DFT results

(2×1)-reconstructed Ge(100) surface with each dimer atom capped by a single H, etch step (*Ge)2(*GeH)GeH + HCl(g) → (*Ge)2GeHCl + *GeH2 (HCl breaking the Ge-Ge dimer bond), 1.28 nm² cell by rev-vdW-DF2//r²SCAN+rVV10 (remark: not checked against measurements) -> adsorption energy before reaction (negative if bound) -0.20 eV